At the rev-vdW-DF2 level, a neutral Zr vacancy in BaZrP2 (R-3m) (28-atom cell) (remark: doubtful: the average over energy may be far from the value at the Fermi level itself, and can even change the other way) shows a density of states within about 0.4 eV of the Fermi level of 0.509 states/eV per atom. According to WC, a neutral Fe-on-Zn antisite in La2FeZnO6 (R-3) (40-atom cell) (remark: doubtful: the result may owe much to the strain of another method's geometry) has a density of states within about 0.4 eV of the Fermi level of 0.374 states/eV per atom, a spin polarisation near the Fermi level of -52.39 %, a net spin moment of the cell of 18.05 μB and a largest spin moment on one atom of 3.764 μB. According to r²SCAN-L, a neutral Y vacancy (site 1 of 3) in Y5PdAl4 (P4/mmm) (40-atom cell) has a density of states within about 0.4 eV of the Fermi level of 0.569 states/eV per atom. At the rMS-RPBEl level, InLa2Si2 (#127) shows a density of states within about 0.4 eV of the Fermi level of 0.451 states/eV per atom. At the HSE06 level, Rh10GeAs4 (#12) shows a density of states within about 0.4 eV of the Fermi level of 0.310 states/eV per atom. At the GGA-PBEsol level, ThSiSe (#139) (remark: doubtful) shows a density of states within about 0.4 eV of the Fermi level of 0.212 states/eV per atom. According to LDA, W on the Sc site (site 2 of 2) in Sc4C2Bi (#166) (with 25% tungsten) has a density of states within about 0.4 eV of the Fermi level of 0.633 states/eV per atom. According to GGA-PBEsol, Co substituting for Ir (site 2 of 3) in Y2FeIr4P3 (C222) (1 in 12) has a density of states within about 0.4 eV of the Fermi level of 0.439 states/eV per atom, a spin polarisation near the Fermi level of 9.47 %, a net spin moment of the cell of 7.124 μB and a largest spin moment on one atom of 2.210 μB. According to GGA-PBEsol, Sb on the Sn site (next to 2 Si and 2 Sn) in ordered Si0.5Sn0.5 (#1) (sublattice concentration 1/16) has a density of states within about 0.4 eV of the Fermi level of 0.197 states/eV per atom. According to HSE06, neutral antisite Ru on the Ir sublattice (next to 12 Ir) in Ir7Ru (#225) (32-atom host supercell) has a density of states within about 0.4 eV of the Fermi level of 0.748 states/eV per atom. At the r²SCAN level, AuZr (#129) shows a density of states within about 0.4 eV of the Fermi level of 0.509 states/eV per atom. According to SCAN+rVV10, a neutral vacancy on the Ti sublattice in Al6CrTi (#123) (32-atom host supercell) has a density of states within about 0.4 eV of the Fermi level of 0.401 states/eV per atom, a spin polarisation near the Fermi level of -15.82 %, a net spin moment of the cell of 10.23 μB and a largest spin moment on one atom of 2.984 μB.